Computed values

formula	space group	system	theory	remark	E_vac − E_CBM [eV]	expt.
ordered Sn0.5Si0.5O2(100)	Pmn2_1, #31	film 5.9 angstroms in thickness	LDA	-	6.35	-
CoCl2 (cobalt(II) chloride)	P-3m1, #164	atomically thin sheet, 1 ML	revPBE	-	5.35	-
HfSiC2(11-20)	R3m, #160	film 6.6 angstroms in thickness	WC	-	2.80	-
Li3LaCSe(11-20)	P3m1, #156	film 10.1 angstroms in thickness	HSE06@PBE	-	1.69	-
lonsdaleite (C)	P63/mmc	(10-10) surface, 13.1 Å film, hydrogen-capped	vdW-DF	-	0.43	-
3R-gallium selenide	-	atomically thin sheet, N = 3 layers	rev-vdW-DF2	doubtful	4.40	GaSe (phase not stated): electron affinity = 3.35 eV
MgTe3(100)	P-42_1m, #113	film 15.5 angstroms in thickness	PBEsol	doubtful: the cells may differ in a second way, such as a distortion that only some of them made, so their differences needn't come from the stated change	4.68	-
AlAs	-	(10-10) film, about 14 Å thick	PBE+D3(BJ)	-	3.85	-
rutile hafnia(001)	-	film 4.8 angstroms in thickness	PBEsol	-	2.22	HfO2 (phase not stated): electron affinity = 2.5 eV
ZrO2 (zirconium dioxide)	-	slab cut parallel to the (101) plane, with a thickness of about 15 Å	r2SCAN+D3(BJ)	-	2.91	-
diamond cubic silicon(110)	Fd-3m, #227	9.7 Å film with H-terminated surfaces	HSE06	-	3.39	-
CaIn2P2(11-20)	P6_3/mmc, #194	film 8.0 angstroms in thickness	r2SCAN+D4	-	3.54	-
LuSc2N3(010)	Immm, #71	film 4.6 angstroms in thickness	LAK	-	2.29	-
CdAs2O6 (cadmium metaarsenate)	P-31m, #162	(11-20) facet, film 4.9 angstroms in thickness	PBEsol	-	5.40	-
ordered In0.5Ga0.5Se	-	Pb substitutional on In (Pb_In) in a sheet, substitution level 1/9	r2SCAN	doubtful	4.80	-
3R-molybdenum diselenide	R3m, #160	atomically thin sheet, N = 3 layers	HSE06@PBE	doubtful	3.60	-
wurtzite gallium arsenide(11-20)	-	film 4.1 angstroms in thickness	PBE	-	3.69	GaAs (cubic, F-43m): electron affinity = 4.07 eV
alpha-gallium(III) oxide(0001)	-	film 6.7 angstroms in thickness	PBEsol+D3	-	3.90	Ga2O3 (C2/m): electron affinity = 4 eV (approximate)
MgCd2Te3(11-20)	P3m1, #156	film 9.3 angstroms in thickness	LDA	-	4.00	-
wurtzite cadmium selenide(11-20)	P6_3mc, #186	film 6.4 angstroms in thickness	revTPSS	-	3.92	CdSe (P63mc): electron affinity = 4.95 eV (approximate value)
beta-gallium(II) sulfide	-	atomically thin sheet, N = 2 layers	PBE+D3(BJ)	-	3.91	-
HfSiO4 (hafnium silicate)	Cmmm, #65	(010) facet, film 9.8 angstroms in thickness	PBE	-	5.92	-
zinc-blende Si0.5Ge0.5(110)	-	4.0 Å film with H-terminated surfaces	LDA	-	2.82	-
Zn2CdS3	Cmc21	(100) surface, 17.8 Å film	PBEsol	-	4.27	-